Simulation summary

| Formula | Symmetry | Functional | Remark | Result |
|---|---|---|---|---|
| PbSi6C2Ge5 | R3m | HSE | - | N(E) within ~0.4 eV of EF 0.041 states/eV per atom |
| ReVS3Se | P3m1 | HSE06+D3(BJ) | doubtful: a missing or small moment may come from starting with too little spin, or none | N(E) within ~0.2 eV of EF 0.510 states/eV per atom |
| Bi4PtPd3La4 | P-43m | PET-OMat-S (machine-learned potential) | - | min. optical phonon freq. at Γ (imag. as negative) 59.60 cm⁻¹ |
| ZnHg2SeTe2 | P3m1 | PBE0 | - | computed minimum direct band gap 0.768 eV |